Simulation summary

Zr2TaRu5B2 [P4/mbm] by DFT (r2SCAN) => ρ × λ (worst axis) 27.6 ×10⁻¹⁶ Ω m²
ZrKSe₂F [P2₁/m] by hybrid DFT (HSE06) => calculated minimum direct energy gap 1.94 eV, calculated band gap in the presence of spin-orbit coupling 1.88 eV
AgTl₃Cs₂F₁₂ [R3̄m] by hybrid DFT (HSE06) => calculated minimum direct energy gap 2.52 eV, calculated band gap in the presence of spin-orbit coupling 2.39 eV, calculated lowest direct bandgap including spin-orbit interaction 2.39 eV
AlGaIr₂Fe₂Zr₂ [P4̄m2] by DFT (r2SCAN) => mean atomic volume 15.4 A^3/atom
Zn₃PtZr [P2₁/m] by DFT (r2SCAN) => reflectivity at 450 nm 47 %, reflectivity at 550 nm 51 %, reflectivity at 633 nm 54 %, reflectivity at 650 nm 54 %
Y6GaSe2S3 [C2/m] by DFT (r2SCAN) => lightness in the CIE L*a*b* color space 65, a* (CIELAB colour) 3, b* 2, C* 4
YAgGa [P-62m] by DFT (r2SCAN) => plasma energy 3.83 eV, √⟨v_F²⟩ 4.63 ×10⁵ m/s, λ × ρ_0 16.5 ×10⁻¹⁶ Ω m², lowest free-carrier plasma energy 3.07 eV, largest intraband plasma frequency 5.01 eV, resistivity–mean free path product along the best axis 10.2 ×10⁻¹⁶ Ω m²
Al₈RhSc₂ [P4/mmm] by DFT (r2SCAN) => stiffness matrix element C11 209 GPa, stiffness matrix element C12 38.1 GPa, stiffness matrix element C13 57.9 GPa, stiffness matrix element C33 198 GPa, stiffness matrix element C44 80.2 GPa, stiffness matrix element C66 62.9 GPa
BiK₃O₄ [P1̄] by DFT (r2SCAN) => stiffness matrix element C11 77.3 GPa, stiffness matrix element C12 25.3 GPa, stiffness matrix element C13 22.6 GPa, stiffness matrix element C22 75.8 GPa, stiffness matrix element C23 30.9 GPa, stiffness matrix element C33 55.5 GPa
UGdLi₄O₆ [C2] by r²SCAN+U => d_NN(Li–O) 2.12 Å, d_NN(U–O) 2.12 Å, d_NN(Gd–O) 2.28 Å
CsTlUBr6 [P-31c] by r²SCAN+U => net magnetization 0.22 μB/atom
Ir₂Ca₂P [C2/c] by DFT (r2SCAN) => interband imaginary permittivity ε″ at 3 eV 10, interband imaginary permittivity ε″ at 5 eV 6.8
RhLaC₂ [P4₁] by DFT (r2SCAN) => EFG V_zz (La) 4.98 ×10²¹ V/m², EFG asymmetry parameter η at the La site 0.54, modulus of the lanthanum nuclear quadrupole coupling e²Qq/h 24.8 MHz, highest La NQR frequency 5.15 MHz, EFG V_zz (Rh) 19.8 ×10²¹ V/m², EFG asymmetry parameter η at the Rh site 0.15
Pt₂RhMg₄ [R3̄m] by DFT (r2SCAN) => real part of the dielectric function at 633 nm -8.9, ε″(633 nm) 17
CrSc₆Te₂ [P6̄2m] by DFT (r2SCAN) => number of 5p electrons per tellurium atom in filled states 4.6, centroid of the occupied Te 5p PDOS (E_F = 0) -4.70 eV
Ba2P7Br [P21/m] by r²SCAN+rVV10 => conduction-band density-of-states effective mass 1.2 m_0, effective DOS N_c (T = 300 K) 3.3e+19 per cm³, splitting between the lowest and second-lowest conduction bands 0.00 eV, hole effective mass m_p* 0.66 m_0, density of states effective mass of holes 1.8 m_0, N_V (300 K) 5.9e+19 per cm³
ZrYPSe [R3m] by DFT (r2SCAN) => interband imaginary permittivity ε″ at 3 eV 6.1, interband imaginary permittivity ε″ at 5 eV 9.5
Li3CoH6 [C2/m] by r²SCAN with spin–orbit coupling => r2SCAN band gap with spin-orbit coupling 2.88 eV
Al₆Hf₂Sc [P6/mmm] by DFT (r2SCAN) => ⟨V_Bader⟩(Sc) 11.9 Å³, ⟨V_Bader⟩(Hf) 16.7 Å³, ⟨V_Bader⟩(Al) 18.9 Å³
Ti3NbO8 [C2/m] by r²SCAN+U => stiffness matrix element C11 298 GPa, stiffness matrix element C12 157 GPa, stiffness matrix element C13 201 GPa, stiffness matrix element C22 412 GPa, stiffness matrix element C23 156 GPa, stiffness matrix element C33 298 GPa
Ti4VO8 [P1] by r²SCAN+U => mean atomic volume 11.5 A^3/atom
BaMg2Si2 [I4/mmm] by DFT (r2SCAN) => real part of the dielectric function at 633 nm 16, ε″(633 nm) 17
CrNiRbCl₆ [P312] by hybrid DFT (HSE06) => magnitude of the largest Cr magnetic moment within atomic spheres 2.77 μ_B, magnitude of the largest Ni magnetic moment within atomic spheres 1.69 μ_B
Zn₂AuLa₂ [C2/m] by DFT (r2SCAN) => formation energy -0.54 eV atom⁻¹